## NiP2Ru3 (Pmc21, #26)
DFT (r2SCAN) results
Ni 3d electron count per atom (filled states): 8.8
occupied Ni 3d band center relative to the Fermi level: -1.90 eV
Ru 4d electron count per atom (filled states): 7.3
occupied Ru 4d band center relative to the Fermi level: -3.03 eV
P 3p electron count per atom (filled states): 3.4
occupied P 3p band center relative to the Fermi level: -5.74 eV

## Ge12P3Si16Zn (P1, #1)
DFT (r2SCAN) results
Zn 3d electron count per atom (filled states): 9.9
occupied Zn 3d band center relative to the Fermi level: -7.83 eV
Ge 4s electron count per atom (filled states): 1.3
occupied Ge 4s band center relative to the Fermi level: -10.03 eV
Ge 4p electron count per atom (filled states): 2.7
occupied Ge 4p band center relative to the Fermi level: -4.50 eV

## FLuO3Se (P21/c, #14)
DFT (r2SCAN) results
Lu 5d electron count per atom (filled states): 1.1
barycentre of the filled part of the Lu 5d band referenced to the valence band edge Ev: -3.69 eV
Lu 4f electron count per atom (filled states): 14
barycentre of the filled part of the Lu 4f band referenced to the valence band edge Ev: -2.06 eV
Se 4p electron count per atom (filled states): 2.1
barycentre of the filled part of the Se 4p band referenced to the valence band edge Ev: -4.74 eV

## TlHfTaO6 (P42nm)
DFT (r2SCAN) results
Tl 6s electron count per atom (filled states): 0.7
barycentre of the filled part of the Tl 6s band referenced to the valence band edge Ev: -5.76 eV
Tl 6p electron count per atom (filled states): 0.7
barycentre of the filled part of the Tl 6p band referenced to the valence band edge Ev: -3.50 eV
Hf 5d electron count per atom (filled states): 1.6
barycentre of the filled part of the Hf 5d band referenced to the valence band edge Ev: -3.36 eV

## C26H38N2 (P-1, #2)
r2SCAN+rVV10 results
C 2p electron count per atom (filled states): 2.9
barycentre of the filled part of the C 2p band referenced to the valence band edge Ev: -4.66 eV
H 1s electron count per atom (filled states): 0.7
barycentre of the filled part of the H 1s band referenced to the valence band edge Ev: -4.95 eV
N 2p electron count per atom (filled states): 3.5
barycentre of the filled part of the N 2p band referenced to the valence band edge Ev: -3.61 eV

## Nb2Ni2Ru (P4/mbm, #127)
DFT (r2SCAN) results
Nb 4d electron count per atom (filled states): 4.3
occupied Nb 4d band center relative to the Fermi level: -2.69 eV
Ni 3d electron count per atom (filled states): 8.7
occupied Ni 3d band center relative to the Fermi level: -2.64 eV
Ru 4d electron count per atom (filled states): 7.3
occupied Ru 4d band center relative to the Fermi level: -2.11 eV

## AgK3Te4 (Immm, #71)
r2SCAN+rVV10 results
K 3p electron count per atom (filled states): 6.0
occupied K 3p band center relative to the Fermi level: -14.35 eV
Ag 4d electron count per atom (filled states): 9.8
occupied Ag 4d band center relative to the Fermi level: -4.74 eV
Te 5s electron count per atom (filled states): 1.9
occupied Te 5s band center relative to the Fermi level: -10.82 eV

## Ru4Sc3Sn (R-3m, #166)
DFT (r2SCAN) results
Sc 3d electron count per atom (filled states): 1.8
occupied Sc 3d band center relative to the Fermi level: -1.88 eV
Ru 4d electron count per atom (filled states): 7.6
occupied Ru 4d band center relative to the Fermi level: -1.73 eV
Sn 5s electron count per atom (filled states): 1.2
occupied Sn 5s band center relative to the Fermi level: -8.32 eV

## La4N5Nb (I4, #79)
DFT (r2SCAN) results
N 2p electron count per atom (filled states): 3.9
occupied N 2p band center relative to the Fermi level: -3.47 eV

## Ga2LiPt (Fm-3m, #225)
DFT (r2SCAN) results
Pt 5d electron count per atom (filled states): 9.0
occupied Pt 5d band center relative to the Fermi level: -4.10 eV
Ga 4s electron count per atom (filled states): 1.1
occupied Ga 4s band center relative to the Fermi level: -7.15 eV
Ga 4p electron count per atom (filled states): 2.3
occupied Ga 4p band center relative to the Fermi level: -4.05 eV

## GeO12Pb2Se4 (P21/c, #14)
DFT (r2SCAN) results
Pb 6s electron count per atom (filled states): 1.9
barycentre of the filled part of the Pb 6s band referenced to the valence band edge Ev: -5.25 eV
Pb 6p electron count per atom (filled states): 0.9
barycentre of the filled part of the Pb 6p band referenced to the valence band edge Ev: -3.15 eV
Ge 4s electron count per atom (filled states): 0.6
barycentre of the filled part of the Ge 4s band referenced to the valence band edge Ev: -8.89 eV

## Ir2Si2U (I4/mmm, #139)
DFT (r2SCAN) results
Si 3p electron count per atom (filled states): 2.7
occupied Si 3p band center relative to the Fermi level: -4.74 eV

## CaAg4P2 (R-3m)
DFT (r2SCAN) results
Ag 4d electron count per atom (filled states): 9.9
occupied Ag 4d band center relative to the Fermi level: -5.20 eV
P 3p electron count per atom (filled states): 4.4
occupied P 3p band center relative to the Fermi level: -3.26 eV

## Al2BiP (I-42d, #122)
r2SCAN+rVV10 results
Al 3p electron count per atom (filled states): 1.8
Bi 6s electron count per atom (filled states): 1.5
barycentre of the filled part of the Bi 6s band referenced to the valence band edge Ev: -10.70 eV
Bi 6p electron count per atom (filled states): 3.6
barycentre of the filled part of the Bi 6p band referenced to the valence band edge Ev: -2.13 eV
P 3p electron count per atom (filled states): 3.9

## HoCoSn (Pnma)
DFT (r2SCAN) results
Ho 5d electron count per atom (filled states): 2.3
occupied Ho 5d band center relative to the Fermi level: -2.25 eV
Co 3d electron count per atom (filled states): 7.8
occupied Co 3d band center relative to the Fermi level: -2.15 eV
Sn 5s electron count per atom (filled states): 1.3
occupied Sn 5s band center relative to the Fermi level: -7.99 eV

## schmitterite (UTeO5) (Pbcm)
r2SCAN+rVV10 results
U 6d electron count per atom (filled states): 1.6
barycentre of the filled part of the U 6d band referenced to the valence band edge Ev: -3.39 eV
U 5f electron count per atom (filled states): 2.6
barycentre of the filled part of the U 5f band referenced to the valence band edge Ev: -1.82 eV
Te 5s electron count per atom (filled states): 1.4
barycentre of the filled part of the Te 5s band referenced to the valence band edge Ev: -7.94 eV